With MACE-MPA-0 (machine-learned potential), we obtain for a neutral Ga vacancy in Al3GaP4 in P-43m (32-atom cell, from the pure elements) a formation enthalpy of 3.07 eV.
Calculations on the (11-20) trigonal AlScYN3 surface in P3m1 (6.4 Å film) with PBE yield a calculated direct gap Eg,dir of 1.397 eV.
Calculations on a neutral W-on-Nb antisite in NbW2CN2 in P-6m2 (24-atom cell) with MS2 yield an average DOS within approximately ±0.4 eV of the Fermi level of 0.315 states/eV per atom.
Calculations on the (100) orthorhombic ordered In0.5Ga0.5N surface in Pmn21 (8.4 Å film) with RPBE yield an IP of 5.15 eV.
With PBEsol, we obtain for an iodine atom occupying a tellurium lattice site (ITe) (6-fold site) in a sheet of AlInSTe2 (25% I) an average DOS within approximately ±0.4 eV of the Fermi level of 0.280 states/eV per atom.
With LAK, we obtain for the (001) gamma-AlLiO2 surface (6.3 Å film) an electron affinity (EA) of 2.33 eV.
Calculations on cubic InAgRbCsBr6 in F-43m with HSE06 yield a calculated band-gap energy of 1.16 eV.
Calculations on a neutral bromine-on-iodine antisite (BrI) in a sheet of La2C2IBr (24-atom cell, from the pure elements) with PBEsol yield a formation enthalpy of -0.54 eV.